At the MACE-MPA-0 (machine-learned potential) level, HfTaNi4Si4 (Cmmm) shows a volume of 13.2 Å³/atom.

According to r²SCAN+D3(BJ), Ag2GeSeTe2 (Cmc21) has a volume of 28.8 Å³/atom.

At the BEEF-vdW level, MgScPdCu (F-43m) shows a volume of 17.2 Å³/atom.

At the HSE06 level, Rb2KPdCl2F4 (I4/m) shows a volume of 23.0 Å³/atom.

At the PET-OMat-S (machine-learned potential) level, InAl5P6 (P3m1) shows a volume of 21.7 Å³/atom.

At the PET-OMAD-S (machine-learned potential) level, Sn5CdS6 (C2/m) shows a volume of 23.0 Å³/atom.

According to MACE-MPA-0 (machine-learned potential), Ga5N2P2As (R3m) has a volume of 17.7 Å³/atom.

According to LDA, BaZnIn3 (I4mm) has a volume of 25.3 Å³/atom.